Computed values

Task: estimate the GFN1-xTB (tight binding) result for C3HfN3Ti5 (Cm, monoclinic) (biaxial ε∥ = +3.6%, (100) plane).
Answer: energy relative to the unstrained cell 32.17 meV/atom and mean in-plane stress, positive in tension 13.10 GPa

Q: What does r2SCAN give for C3Si2 (I-4m2, tetragonal) (-2.4% [001] uniaxial strain)?
A: The energy relative to the unstrained cell is 7.587 meV/atom and the uniaxial stress, positive in tension is -10.50 GPa.

Task: estimate the PBE result for AgCuO (Cmme, orthorhombic) (+2% [001] uniaxial strain).
Answer: energy relative to the unstrained cell 0.266 meV/atom and uniaxial stress, positive in tension 0.206 GPa

Task: estimate the PET-MAD-S 1.6 (machine-learned potential) result for ordered Sn0.5Ge0.5O2 (P2/c, monoclinic) (biaxially strained by +2% in the (001) plane, cell otherwise fixed).
Answer: energy relative to the unstrained cell 12.42 meV/atom and mean in-plane stress, positive in tension 8.994 GPa

Q: What does SevenNet-0 (machine-learned potential) give for R-niobia (C2/m, monoclinic) (biaxially strained by +2% in the (001) plane, cell otherwise fixed)?
A: The energy relative to the unstrained cell is 13.89 meV/atom and the mean in-plane stress, positive in tension is 7.361 GPa.

Task: estimate the PBE result for Nb2P3Ta (Fdd2, orthorhombic) ([010], [001] shear strain component = +3%).
Answer: energy relative to the unstrained cell 4.808 meV/atom and shear stress 3.285 GPa

Task: estimate the SevenNet-0 (machine-learned potential) result for Zn2SeTe (R3m) (+1% uniaxial strain along [0001]).
Answer: energy relative to the unstrained cell 0.533 meV/atom and uniaxial stress, positive in tension 0.642 GPa

Task: estimate the LDA result for a free-standing 2D crystal of BiBrInP (in-plane εxx = εyy = +1%).
Answer: energy relative to the unstrained cell 1.389 meV/atom and mean in-plane stress, positive in tension 0.645 N/m

Task: estimate the PET-OMAD-S+D3(BJ) (machine-learned potential) result for α-titanium nitride bromide (biaxial ε∥ = +0.75%, (001) plane).
Answer: energy relative to the unstrained cell 1.355 meV/atom and mean in-plane stress, positive in tension 1.695 GPa

Q: What does LDA give for ordered Ga0.6Al0.4Sb (R3m, rhombohedral) (+3% [1-100] uniaxial strain)?
A: The energy relative to the unstrained cell is 6.835 meV/atom and the uniaxial stress, positive in tension is 2.592 GPa.

Task: estimate the PET-MAD-S 1.6 (machine-learned potential) result for LaRhSi3 (I4mm, tetragonal) ([100], [001] shear strain component = +2.4%).
Answer: energy relative to the unstrained cell 2.228 meV/atom and shear stress 1.627 GPa

Q: What does LDA give for AuCoLa2Sb4 (P-4m2, tetragonal) (biaxial ε∥ = -1.5%, (001) plane) (remark: doubtful)?
A: The energy relative to the unstrained cell is 3.721 meV/atom.

Q: What does PBE give for Ba2HfO4 (I4/mmm, tetragonal) (-1% [001] uniaxial strain)?
A: The energy relative to the unstrained cell is 0.880 meV/atom and the uniaxial stress, positive in tension is -1.638 GPa.

Task: estimate the MACE-MPA-0 (machine-learned potential) result for manganese(II) telluride (P63/mmc, hexagonal) (biaxial ε∥ = +1.5%, (11-20) plane).
Answer: energy relative to the unstrained cell 1.668 meV/atom and mean in-plane stress, positive in tension 0.746 GPa

Task: estimate the PET-MAD-S 1.6 (machine-learned potential) result for ordered Hf0.5Zr0.5C (P4/mmm, tetragonal) (uniaxial [001] strain of -3.6%, laterally clamped).
Answer: energy relative to the unstrained cell 27.10 meV/atom and uniaxial stress, positive in tension -19.99 GPa

Q: What does SevenNet-0 (machine-learned potential) give for Mg3Zn5O8 (P3m1) (+1% uniaxial strain along [1-100])?
A: The energy relative to the unstrained cell is 0.441 meV/atom and the uniaxial stress, positive in tension is 1.156 GPa.

Q: What does SevenNet-l3i5 (machine-learned potential) give for SnSi5C6 (P3m1) (-3% uniaxial strain along [11-20])?
A: The energy relative to the unstrained cell is 9.990 meV/atom and the uniaxial stress, positive in tension is -9.245 GPa.

Q: What does r2SCAN give for β-silicon nitride (P63/m, hexagonal) (biaxial ε∥ = -1.6%, (0001) plane)?
A: The energy relative to the unstrained cell is 9.961 meV/atom and the mean in-plane stress, positive in tension is -9.733 GPa.

Q: What does optB88-vdW give for Li5TaO5 (C2/m) (+1.6% uniaxial strain along [100])?
A: The energy relative to the unstrained cell is 1.133 meV/atom and the uniaxial stress, positive in tension is 2.256 GPa.

Task: estimate the MEAM (force field) result for wurtzite AlN (P63mc) (+2% uniaxial strain along [11-20]).
Answer: energy relative to the unstrained cell 1.695 meV/atom and uniaxial stress, positive in tension 2.068 GPa

Q: What does PET-MAD-S 1.6 (machine-learned potential) give for gray antimony (Sb) (biaxially strained by +1% in the (0001) plane, cell otherwise fixed)?
A: The energy relative to the unstrained cell is 1.988 meV/atom and the mean in-plane stress, positive in tension is 0.999 GPa.

Task: estimate the MACE-MPA-0 (machine-learned potential) result for aluminium hydride (R-3c, rhombohedral) (biaxial ε∥ = -2.4%, (0001) plane).
Answer: energy relative to the unstrained cell 2.602 meV/atom and mean in-plane stress, positive in tension -2.074 GPa

Task: estimate the bond-order (force field) result for ordered CdSe0.75Te0.25 (P3m1, trigonal) (biaxial ε∥ = -2.4%, (0001) plane).
Answer: energy relative to the unstrained cell 9.086 meV/atom and mean in-plane stress, positive in tension -2.180 GPa

Task: estimate the PBE result for Rh3W (P63/mmc, hexagonal) (biaxial ε∥ = -2%, (0001) plane) (remark: doubtful).
Answer: energy relative to the unstrained cell 21.23 meV/atom